DFT results

Within r2SCAN+rVV10//rev-vdW-DF2, the reaction SiBrCl2* → SiCl2* + Br* on Si-terminated TiSi(210) (axes b < c < a) (remark: the same calculation in rev-vdW-DF2 missed its lab check) is found to have an activation barrier relative to the adsorbed reactant of 0.10 eV.
Within RPBE, Si at the (221)[1-10] Σ9 STGB of fcc Ir (GB solute coverage = 1.13 atoms nm⁻²) (remark: the same calculation in r2SCAN missed its lab check) is found to have a lowest segregation energy E_seg,min with respect to the most stable solute site in bulk Ir (negative if bound) of -0.67 eV.